GGA-PBEsol gives a (11-20) film of FrZnBi (about 9 Å thick) a calculated band-gap energy of 0.71 eV.
HSE predicts that Cu6Zn5Ge in P2/m has a calculated band-gap energy of 0.00 eV.
r²SCAN gives the (110) surface of AuSn4Sb in C2/c (11.4 Å film) (remark: doubtful: it includes the strain energy of another functional's geometry) a surface energy σ of 0.31 J/m2.
MS1 gives a Ge-for-P substitution (next to 4 Al) in trigonal ordered Ga0.5Al2.5N2P in P3m1 (1-in-8 replacement) (remark: doubtful: it includes the strain energy of another functional's geometry) a substitution energy E_sub of 2.05 eV.